Computed values

When P42/nmc-phase HfO<sub>2</sub> whose cation sites are 9.38% Cd and whose O sites are 4.69% vacant, the vacancies compensating the dopant (cell and ions relaxed to zero stress, single Hf<sub>29</sub>Cd<sub>3</sub>O<sub>61</sub> SQS cell) is calculated with r2SCAN+rVV10 (remark: the tetragonal cell is distorted, and is tetragonal only on average), the ⟨Z*⟩ of Cd is 2.53 e, the ⟨Z*⟩ of Hf is 5.17 e and the ⟨Z*⟩ of O is -2.58 e. We ran r2SCAN+rVV10 on P42/nmc-phase Hf<sub>0.5</sub>Zr<sub>0.5</sub>O<sub>2</sub> whose cation sites are 3.12% Cd and whose O sites are 1.56% vacant, the vacancies compensating the dopant (cell and ions relaxed to zero stress, single Zr<sub>16</sub>Hf<sub>15</sub>CdO<sub>63</sub> SQS cell) and found that its ⟨Z*⟩ of Cd is 2.55 e, its ⟨Z*⟩ of Hf is 5.28 e, its ⟨Z*⟩ of Zr is 5.40 e and its ⟨Z*⟩ of O is -2.67 e. When tetragonal (P42/nmc) ZrO2 with Cd on 9.38% of the cation sites and compensating vacancies on 4.69% of the O sites (stress-free, one quasi-random Zr29Cd3O61 cell) is calculated with r2SCAN+rVV10 (remark: the tetragonal cell is distorted, and is tetragonal only on average), the ⟨Z*⟩ of Cd is 2.57 e, the ⟨Z*⟩ of Zr is 5.38 e and the ⟨Z*⟩ of O is -2.68 e. We ran r2SCAN+rVV10 on P42/nmc-phase ZrO<sub>2</sub> whose cation sites are 3.12% Cd and whose O sites are 1.56% vacant, the vacancies compensating the dopant (cell and ions relaxed to zero stress, single Zr<sub>31</sub>CdO<sub>63</sub> SQS cell) and found that its ⟨Z*⟩ of Cd is 2.57 e, its ⟨Z*⟩ of Zr is 5.43 e and its ⟨Z*⟩ of O is -2.71 e.